{"formula": "NiFe(001) surface", "sg": "Pmma", "case": "film 17.2 angstroms in thickness", "xc": "PBEsol", "surface energy γ [J/m^2]": 2.43}
{"formula": "TiNbGeSi3(100) surface", "sg": "C2", "case": "film 4.2 angstroms in thickness", "xc": "PBEsol", "surface energy γ [J/m^2]": 1.77}
{"formula": "CuPt-type InGaP2(11-20) surface", "case": "film 10.0 angstroms in thickness", "xc": "r²SCAN", "surface energy γ [J/m^2]": 0.73}
{"formula": "C40 TaSi2(0001) surface", "case": "film 4.4 angstroms in thickness", "xc": "revPBE", "remark": "doubtful: it includes the strain energy of another functional's geometry", "surface energy γ [J/m^2]": 2.05}